DFT results

- gas-phase dissociative ionization e⁻ + Mn(allyl)2 → Mn(allyl) + allyl⁺ + 2 e⁻: r²SCAN-D4//ωB97X-D3(BJ) (remark: not checked against measurements; a ground state's spin is unsure) Eth (thermochemical, 0 K) 10.56 eV
- the gas-phase dissociative ionization e⁻ + ScCl3(OMe2) → ScCl2(OMe2) + Cl⁺ + 2 e⁻: PBE0-D3(BJ)//ωB97X-D3(BJ) (remark: not checked against measurements) Eth (thermochemical, 0 K) 18.13 eV
- gas-phase dissociative electron attachment e⁻ + AlH(OSiMe3) → Al(OSiMe3) + H⁻: r²SCAN-D4//ωB97X-D3(BJ) (remark: not checked against measurements) Eth (thermochemical, 0 K) 1.00 eV
- the gas-phase dissociative ionization e⁻ + SiH3(hfac) → SiH3 + hfac⁺ (rearranged) + 2 e⁻, hfac: hexafluoroacetylacetonato: ωB97M-V//ωB97X-D3(BJ) (remark: not checked against measurements) Eth (thermochemical, 0 K) 14.16 eV